Computed values

| Formula | Case | Functional | Remark | Result |
|---|---|---|---|---|
| Ag substituting for Ir at the Σ3 (112)[1-10] symmetric tilt grain boundary in CsCl-type IrAl | substituting on the most compressed Ir site, one solute atom per 0.88 nm² | DFT (r2SCAN) | not checked against measurements | segregation energy from a substitutional site in bulk IrAl (negative if bound) -0.10 eV |
| S substituting for Al at the coincidence interface of IrAl(110) with O-terminated α-quartz SiO2(0001) | one solute atom per 1.27 nm², matched at 10:6 surface cells, rotated by 0°, SiO2 strained by 1.4% and -0.6% | DFT (PBEsol) | not checked against measurements; an idealized interface, with no sites tried inside the SiO2; the partner has distorted; the solute relaxes over 1 Å off that site | segregation energy from a substitutional site in bulk IrAl (negative if bound) (most stable site) -2.36 eV |
| Cl substituting for Ir at the IrAl(110)/Ta-terminated WC-type TaN(0001) coincidence interface | Γ = 1/1.14 atoms/nm², 9:16 interface supercell, twisted by 5.9°, TaN lattice strained -0.4% and -4.2% | DFT (r2SCAN) | not checked against measurements; an idealized interface, with no sites tried inside the TaN | segregation energy from a substitutional site in bulk IrAl (negative if bound) (most stable site) -1.63 eV |